First-principles data

FeIn$_{2}$Se$_{6}$Si (space group P$\bar{4}$, tetragonal)
functional: r2SCAN+rVV10
largest site-resolved magnetic moment: 3.34 μ_B
μ$_{0M}$: 0.00 T
energy by which FM order is favored over the best competing order: -6 meV per magnetic atom

As$_{4}$CoRu (space group P2/m, monoclinic)
functional: DFT (r2SCAN)
largest site-resolved magnetic moment: 0.24 μ_B
μ$_{0M}$: 0.00 T
energy by which FM order is favored over the best competing order: -3 meV per magnetic atom